Interstitial Br (Br_i) diffusion in HfZrO4 [Pc, monoclinic] (an ordered alloy, path: the lowest for long-range travel along one line, charge +1) was studied in DFT-PBEsol (remark: not checked against measurements), where its diffusion barrier equals 0.89 eV.